First-principles data

r2SCAN meta-GGA gives B in an interstitial position (B_i) in monoclinic hafnia (No. 14) (charge +3, C1 symmetry, local vibrational mode: the 3rd highest of 3, mostly of atoms other than the defect's B) (remark: its lab check passed, but had no case like this; the structure may be metastable in r2SCAN; may lie within the host's longitudinal optical band) a Δω_harm (¹¹B→¹⁰B at defect B) of 2.8 cm⁻¹ and a Δω_harm (¹⁶O → ¹⁸O at an O site 1.49 Å from the defect B) of -18.8 cm⁻¹.
RPBE//r2SCAN+rVV10 gives an inhibitor layer of 1-octanethiol (bound by OctSH → C8H17S* + ½ H2) on clean Ru(0001) (1.57 nm² cell) (remark: r2SCAN+rVV10 missed its lab check on layers' densities and losses) a reaction energy per additional molecule on increasing the coverage from 0 to 0.6 nm⁻² of -0.96 eV, a reaction energy per additional molecule on increasing the coverage from 0.6 to 1.3 nm⁻² of -0.93 eV, a reaction energy per additional molecule on increasing the coverage from 1.3 to 1.9 nm⁻² of 0.05 eV, a reaction energy per additional molecule on increasing the coverage from 1.9 to 2.5 nm⁻² of -1.21 eV, a reaction energy per additional molecule on increasing the coverage from 2.5 to 3.2 nm⁻² of -1.17 eV and a reaction energy per additional molecule on increasing the coverage from 3.2 to 3.8 nm⁻² of -0.90 eV.
ωB97M-V without VV10//ωB97X-D3(BJ) gives gaseous Zn(OAc) (name: (acetato)zinc) (remark: not checked against measurements) a mean electronic polarisability at zero frequency of 9.39 Å^3.
RPBE gives a single Ru adatom on Co(0001) under 1.5% of biaxial compression a d(ad–Co), shortest, most stable site of 2.36 Å, a height h at the preferred adsorption site, above the top atom of the clean surface of 1.86 Å, a Bader charge at the most stable site of -0.09 e, an adatom spin moment magnitude (Hirshfeld) at the preferred adsorption site of 2.08 μB and an energy of the hcp hollow relative to the fcc hollow of -0.067 eV.
DFT (PBEsol) gives H in an interstitial position (H_i) in β-silicon nitride (in the lowest form on its migration path) (remark: not checked against measurements) a lowest principal value of the elastic dipole tensor for q = -1, EF = E_VBM (positive = expansive) of 3.1 eV, an intermediate principal component of the defect elastic dipole in charge state -1, Fermi energy at the valence-band maximum, positive for a defect that expands the host of 4.4 eV and a maximum eigenvalue of the elastic dipole tensor Pij for q = -1 and EF = E_VBM (positive = expansive) of 11.5 eV.
HSE06 ΔSCF gives an In atom (bonded to 4 O at 2.09 to 2.15 Å and 1 F at 2.10 Å; bonded to the added F; 0.8 Å into the amorphous InGaZnO4 from the interface) at an O vacancy with added 2 F (charge 0; 1.3 Å into the amorphous InGaZnO4 from the interface) in a stack of a-SiO2-coated a-InGaZnO4 (remark: atoms' shifts narrowly missed their lab check; one small model of the interface) a ΔEB(In 3d) referenced to the average line position inside the a-InGaZnO4 layer without the defect of 1.38 eV.
PBE0-D3(BJ)//ωB97X-D3(BJ) predicts that the reactant complex of the gas-phase ligand exchange Si(CH3)3(N(CH3)2) + Zn(C2H5)2 → Si(CH2CH3)(CH3)3 + Zn(N(CH3)2)(C2H5) (singlet) (remark: not checked against measurements) has a ΔH_298 with respect to the isolated reactants of -35.8 kJ/mol.
HSE06 on r2SCAN geometries predicts that an H atom (of a hydroxyl; nearest O at 0.977 and 2.11 Å; its O has Ga at 1.87 Å (which has 4 O), In at 2.21 Å (6 O), Zn at 2.30 Å (5 O)) at interstitial H (charge +1; as a hydroxyl; nearest metals Ga at 2.4 Å, Zn at 2.7 Å, In at 2.7 Å, Ga at 2.8 Å and In at 3.0 Å) in amorphous indium gallium zinc oxide with an atomic ratio of In:Ga:Zn = 1:2:1 (remark: such values missed their lab check, which had only other elements; a learned potential made the glass) has a ²H C_Q of 0.262 MHz and an asymmetry parameter of the nuclear quadrupole interaction of 0.06.